We ran MACE-MPA-0 (machine-learned potential) on Rb<sub>2</sub>K<sub>2</sub>MgBi<sub>2</sub> [R-3m, No. 166] (remark: without LO-TO splitting) and found that its highest Γ-point phonon frequency is 334 cm^-1.